Simulation summary

Calculations on gaseous YCl3(OMe2) (name: trichloro(dimethyl ether)yttrium) with G0W0@ωB97X-D3(BJ)//ωB97X-D3(BJ) (remark: not checked against measurements) yield an EB of occupied level 1 (numbered from the HOMO, degenerate levels grouped) of 11.2 eV, an EB of occupied level 2 (numbered from the HOMO, degenerate levels grouped) of 11.4 eV, an EB of occupied level 3 (numbered from the HOMO, degenerate levels grouped) of 11.9 eV, an EB of occupied level 4 (numbered from the HOMO, degenerate levels grouped) of 12.3 eV, an EB of occupied level 5 (numbered from the HOMO, degenerate levels grouped) of 12.7 eV and an EB of occupied level 6 (numbered from the HOMO, degenerate levels grouped) of 14.6 eV. Calculations on Ca impurity in cubic ZrN [Fm-3m, no. 225] (Δμi ≤ 0 and vacancy E_f ≥ 0 as the only bounds on the rich limits, no limits from other compounds) with r²SCAN (remark: this method missed its lab check) yield an equilibrium Ea for Zr-vacancy-assisted diffusion from the ground-state site, Zr-rich of 6.66 eV and an equilibrium activation energy Q for diffusion via Zr vacancies in the N-rich limit, measured from its lowest-energy site of 4.44 eV. Calculations on interstitial H near the nitrided SiO2/4H-SiC(11-20) interface (amorphous SiO2 layer, 1.4 Å away from interface 1, bonded to 1 nitrogen when the charge is +1 and to 1 silicon when it is -1) with HSE (remark: one site in one model; the H stays a proton, with its electrons on the stack's own atoms) yield a total spin magnetization in charge state 0 of 1 Bohr magnetons, a shortest interatomic distance from the H atom to a bonded neighbour, O, charge state 0 of 0.966 angstrom, an IAO atomic charge of H for the defect in charge state 0 of 0.40 e and a max. Hirshfeld spin per atom (Si, q = 0) of 0.56 Bohr magnetons. Calculations on a Zn atom (neighbours O at 1.93, 1.94, 1.97 and 2.03 Å; nearest metal Ga at 2.83 Å; 3.93 Å from the defect) at interstitial H (charge +1; as a hydroxyl; nearest metals Ga at 2.4 Å, In at 2.5 Å, In at 2.5 Å, Zn at 2.7 Å and Ga at 2.9 Å) in amorphous indium gallium zinc oxide with an atomic ratio of In:Ga:Zn = 1:3:2 with LAK ΔSCF on r2SCAN geometries (remark: not checked against measurements; a learned potential made the glass; without the cell's charged background, about 0.2 eV higher per unit of positive charge) yield a zinc 2p core-level binding energy minus its mean value in the film without defects of 0.05 eV.